crystal & case & functional & mean length of the stretching bonds [Å] \\
\hline
low-cristobalite SiO$_{2}$(101) (single-silanol coverage: 4.9 nm⁻²) & band of the Si-O stretch of O bonded to Si and Zr (one mode per cell) at the reacting site before the step Zr-O-H* + HfCl4 → Zr-O-HfCl3* + HCl (earlier: ZrCl4 binds at O-H and loses Cl as HCl, then H2O replaces the grafted group's Cl with OH, releasing HCl (three times)), 1.6 nm² cell & PBEsol & 1.621 \\